Computed values

- amorphous SiO₂ surface with an OH density of 4.1 nm⁻², 2,2,6,6-tetramethyl-3,5-heptanedione (enol) adsorbed, surface cell area 1.45 nm², p = 10 Pa: transition-state theory on ωB97M-V//r2SCAN+rVV10 (remark: not checked against measurements; one patch of a glass that a learned potential made; the slab has a lower form) base-10 logarithm of the equilibrium fractional coverage of the intact adsorbate at 250 °C, without reactions -2.7